Relaxed structures from a DFT study of these cases:
- interstitial Mo in CoSi2 (Fm-3m)
- off-center Mo on Co's site in CoSi2 (Fm-3m)
- Mo on Si's site in CoSi2 (Fm-3m)
- interstitial Mo next to a vacancy of Co in CoSi2 (Fm-3m)

They can include metastable forms and reference structures, such as a clean host or a free molecule. Learned potentials proposed many of the starting structures, and made any amorphous part.

A periodic cell (Co63MoSi128), relaxed in r2SCAN:
192
Lattice="0 10.632 10.632 10.632 0 10.632 10.632 10.632 0" pbc="T T T"
Si 1.333 1.322 1.322
Si 3.971 3.975 1.323
Si 6.633 6.608 1.335
Si 9.299 9.164 1.468
Co 0.029 2.648 2.648
Co 13.256 10.632 2.631
Co 5.306 2.658 2.658
Co 2.659 5.317 2.659
Co 5.295 7.947 2.685
Co 7.95 10.632 2.689
Si 3.971 1.323 3.975
Si 1.331 3.99 3.99
Si 3.986 3.989 3.989
Si 6.642 3.983 3.983
Si 3.974 6.63 4.002
Si 6.65 6.633 3.999
Si 9.315 6.641 3.991
Si 6.633 9.297 4.024
Si 9.295 9.304 4.029
Si 11.971 9.301 4.013
Si 9.295 11.96 4.029
Si 11.971 11.963 4.013
Co 2.659 2.659 5.317
Co 0.005 5.316 5.316
Co 5.317 5.316 5.316
Co 2.659 7.973 5.315
Co 7.978 7.968 5.323
Co 13.29 7.973 5.317
Co 5.305 10.632 5.336
Co 10.635 10.632 5.326
Co 7.978 13.296 5.323
Si 6.633 1.335 6.608
Si 3.974 4.002 6.63
Si 6.65 3.999 6.633
Si 9.315 3.991 6.641
Si 1.331 6.642 6.642
Si 3.986 6.642 6.642
Si 6.642 6.649 6.649
Si 9.311 6.647 6.647
Si 11.962 6.646 6.646
Si 14.613 9.305 6.634
Si 14.613 11.959 6.634
Si 9.311 14.617 6.647
Si 11.962 14.618 6.646
Si 3.971 9.309 6.657
Si 6.645 9.3 6.656
Si 9.303 9.301 6.657
Si 11.968 9.304 6.652
Si 6.645 11.964 6.656
Si 9.303 11.963 6.657
Si 11.968 11.959 6.652
Co 5.295 2.685 7.947
Co 2.659 5.315 7.973
Co 7.978 5.323 7.968
Co 13.29 5.317 7.973
Co 0.029 7.984 7.984
Co 5.306 7.974 7.974
Co 10.639 7.976 7.976
Co 7.973 10.632 7.977
Co 13.303 10.632 7.982
Co 10.639 13.288 7.976
Co 7.978 15.941 7.968
Si 9.299 1.468 9.164
Si 17.208 9.211 9.211
Si 17.208 12.053 9.211
Si 6.633 4.024 9.297
Si 9.295 4.029 9.304
Si 11.971 4.013 9.301
Si 14.613 6.634 9.305
Si 3.971 6.657 9.309
Si 6.645 6.656 9.3
Si 9.303 6.657 9.301
Si 11.968 6.652 9.304
Si 1.333 9.31 9.31
Si 3.994 9.3 9.3
Si 6.643 9.303 9.303
Si 9.304 9.305 9.305
Si 11.965 9.305 9.305
Si 14.622 9.308 9.308
Si 3.994 11.964 9.3
Si 6.643 11.961 9.303
Si 9.304 11.959 9.305
Si 11.965 11.959 9.305
Si 14.622 11.956 9.308
Si 6.645 14.608 9.3
Si 9.303 14.607 9.301
Si 11.968 14.612 9.304
Si 14.613 14.63 9.305
Si 9.295 17.235 9.304
Si 11.971 17.251 9.301
Co 13.256 2.631 10.632
Co 7.95 2.689 10.632
Co 5.305 5.336 10.632
Co 10.635 5.326 10.632
Co 7.973 7.977 10.632
Co 13.303 7.982 10.632
Co 5.313 10.632 10.632
Co 10.636 10.632 10.632
Co 16.017 10.632 10.632
Mo 18.731 10.632 10.632
Co 7.973 13.287 10.632
Co 13.303 13.282 10.632
Co 5.305 15.928 10.632
Co 10.635 15.938 10.632
Co 7.95 18.575 10.632
Co 13.256 18.633 10.632
Si 9.295 4.029 11.96
Si 11.971 4.013 11.963
Si 14.613 6.634 11.959
Si 6.645 6.656 11.964
Si 9.303 6.657 11.963
Si 11.968 6.652 11.959
Si 3.994 9.3 11.964
Si 6.643 9.303 11.961
Si 9.304 9.305 11.959
Si 11.965 9.305 11.959
Si 14.622 9.308 11.956
Si 3.994 11.964 11.964
Si 6.643 11.961 11.961
Si 9.304 11.959 11.959
Si 11.965 11.959 11.959
Si 14.622 11.956 11.956
Si 6.645 14.608 11.964
Si 9.303 14.607 11.963
Si 11.968 14.612 11.959
Si 14.613 14.63 11.959
Si 17.265 14.656 11.967
Si 9.295 17.235 11.96
Si 11.971 17.251 11.963
Si 14.603 17.289 11.955
Si 11.965 19.942 11.954
Si 17.208 9.211 12.053
Si 17.208 12.053 12.053
Si 19.931 12.1 12.1
Co 7.978 5.323 13.296
Co 10.639 7.976 13.288
Co 7.973 10.632 13.287
Co 13.303 10.632 13.282
Co 10.639 13.288 13.288
Co 15.927 13.317 13.317
Co 7.978 15.941 13.296
Co 13.29 15.947 13.291
Co 10.661 18.616 13.28
Co 15.938 18.606 13.29
Si 9.311 6.647 14.617
Si 11.962 6.646 14.618
Si 6.645 9.3 14.608
Si 9.303 9.301 14.607
Si 11.968 9.304 14.612
Si 14.613 9.305 14.63
Si 6.645 11.964 14.608
Si 9.303 11.963 14.607
Si 11.968 11.959 14.612
Si 14.613 11.959 14.63
Si 9.311 14.617 14.617
Si 11.962 14.618 14.618
Si 14.606 14.634 14.634
Si 17.282 14.631 14.631
Si 19.947 14.623 14.623
Si 11.963 17.274 14.622
Si 14.618 17.274 14.621
Si 17.274 17.281 14.615
Si 14.603 19.941 14.607
Si 17.265 11.967 14.656
Co 7.978 7.968 15.941
Co 5.305 10.632 15.928
Co 10.635 10.632 15.938
Co 7.978 13.296 15.941
Co 13.29 13.291 15.947
Co 10.637 15.948 15.948
Co 15.949 15.948 15.948
Si 9.295 9.304 17.235
Si 9.295 11.96 17.235
Si 17.265 19.929 17.239
Si 11.971 9.301 17.251
Si 11.971 11.963 17.251
Si 14.603 11.955 17.289
Si 11.963 14.622 17.274
Si 14.618 14.621 17.274
Si 17.274 14.615 17.281
Si 14.606 17.262 17.262
Si 17.282 17.265 17.265
Si 19.947 17.273 17.273
Co 7.95 10.632 18.575
Co 13.256 10.632 18.633
Co 10.661 13.28 18.616
Co 15.938 13.29 18.606
Co 15.927 18.579 18.579
Si 19.931 19.795 19.795
Si 11.965 11.954 19.942
Si 14.603 14.607 19.941
Si 17.265 17.239 19.929
